DFT results

| formula | space group | system | theory | remark | result | lab value |
|---|---|---|---|---|---|---|
| VTaSe5 | I4mm, No. 107 | - | MACE-MPA-0 (machine-learned potential) | without LO-TO splitting | highest optical phonon frequency at Γ 278 cm-1 | - |
| Ag4ScMg3 | Im-3m, No. 229 | - | r2SCAN+rVV10 | - | density of states within about 0.4 eV of the Fermi energy 0.530 states/eV per atom | - |
| anti-Ruddlesden-Popper Ca4Sb2O | I4/mmm | on the lattice of Ca4Bi2O | r2SCAN+rVV10 | without LO-TO splitting | highest optical phonon frequency at Γ 328 cm-1 | - |
| MnHfO3 | R3c | - | DFT (PBE) | not the ground state | formation enthalpy -2.8 eV atom⁻¹ | - |
| Cd2AsCl | P3m1, No. 156 | - | DFT (PBE) | - | average volume per atom 31 Å3/atom | - |
| Cu3Ba2LuO6 | P4/mmm, No. 123 | +2% biaxial strain in the (110) plane | DFT (PBEsol) | - | calculated VBM–CBM gap 0.0 eV | - |
| SnTl2GeCl6 | P4/mmm, No. 123 | - | DFT (PBEsol) | - | average volume per atom 30 Å3/atom | - |
| InAs | P63mc, No. 186 | on the lattice of InSb | r2SCANh | - | calculated VBM–CBM gap 0.2 eV | unstrained InAs (zincblende, F-43m): band gap 0.35 eV (300 K) |
| WNbS2Te2 | P-6m2, No. 187 | +0.75% shear strain between [11-20] and [0001] | LAK | - | density of states within about 0.2 eV of the Fermi energy 0.784 states/eV per atom | - |
| NiCoAl | I4mm, No. 107 | - | DFT (PBEsol) | - | formation enthalpy -0.3 eV atom⁻¹ | - |
| GeSi2 | C2/m, No. 12 | - | DFT (PBEsol) | - | shortest Ge–neighbor distance in the first coordination shell 2.393 Å; distance from Ge to its farthest first-shell neighbor 2.431 Å | - |
| PdCo2 | P-3m1, No. 164 | -1.5% biaxial strain in the (0001) plane | MEAM (force field) | - | energy relative to the unstrained structure 6.504 meV atom⁻¹; average of the two in-plane principal stresses (tension taken as positive) -5.793 GPa | - |
| MgZnFe2F10 | C2 | - | r2SCAN meta-GGA | not the ground state | calculated VBM–CBM gap 2.0 eV | - |
| anatase TiO2 | - | - | DFT (PBEsol) | - | unit-cell parameter a 3.779 Å; lattice parameter c 9.562 Å; density 3.885 g cm⁻³; average nearest-neighbor distance ⟨d_NN⟩ 1.932 Å; shortest Ti–neighbor distance in the first coordination shell 1.932 Å; distance from Ti to its farthest first-shell neighbor 1.986 Å | a = 3.784, c = 9.514 Å (anatase), density 3.9 g/cm³ (anatase) |
| CuAuBrI | P3m1, No. 156 | - | PBE+D3 | - | average volume per atom 25 Å3/atom | - |
| MoW3 | P2/m | - | SevenNet-0 (machine-learned potential) | - | average volume per atom 16 Å3/atom | - |